{"compound": "individual Mo ad-atom on Mo(110) whose topmost layer has one in four atoms replaced by Ti", "method": "RPBE", "remark": "the same calculation in r2SCAN+rVV10 missed its lab check on metal adatoms; the added element's arrangement is assumed", "adsorption energy from the free atom (negative if bound) [eV]": -4.684}
{"compound": "methylated a-SiO2 slab modeling SiOCH, bearing 2.8 Si-CH3 groups and 1.4 OH groups per nm²", "system": "bis(ethylcyclopentadienyl)ruthenium adsorbed on a full inhibitor layer of HCOOH (bound by HCOOH + OH* → CHO2* + H2O; 1.4 per nm²), 1.45 nm² periodic slab, gas held at 10 Pa", "method": "transition-state theory on r2SCAN+rVV10", "remark": "not checked against measurements; one patch of a glass that a learned potential made; the slab may have a lower form; with estimated vibrations", "log10 of the equilibrium fractional coverage by the intact molecule, ignoring reactions (250 °C)": -8.7}
{"compound": "the gas-phase dissociative electron attachment e⁻ + SeH(OtBu) → SeH + OtBu⁻", "method": "B2GP-PLYP-D3(BJ)//ωB97X-D3(BJ)", "remark": "not checked against measurements", "thermochemical threshold energy at 0 K [eV]": 0.39}
{"compound": "4H-CSi", "system": "S_C-C_Si, 4H, q = 0, Cs symmetry", "method": "PBEsol at r2SCAN's lattice", "mean distance from C to 3 C neighbours (for the defect's C) [Å]": 1.591}